First-principles data

WC predicts that antifluorite dipotassium polonide (111) (4.8 Å thin film) has an electron affinity of 1.72 eV.
HISS predicts that layered antiperovskite Na4OI2 (100) (4.6 Å thin film) has an electron affinity of 1.83 eV.